DFT results

crystal & symmetry & functional & result \\
\hline
GdCo$_{12}$B$_6$ & R$\bar{3}$m, No. 166 & r2SCAN meta-GGA & shear modulus 120 GPa; elastic modulus (E) 303 GPa; Poisson ratio (ν) 0.27; crystal density 8.29 g cm⁻³; bulk modulus (K) 217 GPa; universal anisotropic index 0.20 \\
Ca3In2 & C2/c & r2SCAN meta-GGA & hyperbolic window width 0.00 eV; ⟨ε$_2$^inter⟩ (800–2500 nm) 35 \\
PdAg$_6$Au & P$\bar{6}$m2, No. 187 & r2SCAN meta-GGA & DOS at the Fermi level (SOC included) 0.24 per eV per atom \\
Sr$_3$P & Pnma, No. 62 & r²SCAN+rVV10 & nearest-neighbour bond length d(Sr–P) 3.07 angstrom \\
Fe$_2$Ni$_3$ & C2/m, No. 12 & r2SCAN meta-GGA & hyperbolic window width 0.00 eV; ⟨ε$_2$^inter⟩ (800–2500 nm) 28 \\
Fe$_5$Co$_6$Al & Immm, No. 71 & r2SCAN meta-GGA & net magnetic moment μ 2.07 μB per atom \\
Ca$_2$NiPtP$_2$ & Pmc2$_1$, No. 26 & r2SCAN meta-GGA & single-crystal elastic constant C44 75.1 GPa; single-crystal elastic constant C55 44.8 GPa; single-crystal elastic constant C66 26.9 GPa \\
SrAgAsO$_4$ & Cmcm, No. 63 & r2SCAN meta-GGA & ΔH$_f$ -1.81 eV/atom \\